triclinic YAlIn2F8 (P-1); PET-MAD-S 1.6 (machine-learned potential) (remark: doubtful: the cell and its end members may not have kept one structure); ΔH_mix relative to AlInF4 (C2/c) and YInF4 (C2/c) -1.975 meV/atom
monoclinic RbAuSeS2 (C2/c); MACE-MPA-0 (machine-learned potential) (remark: doubtful: it relaxed to a cell whose proportions differ from the given one's by over 8%); E_form -0.45 eV/atom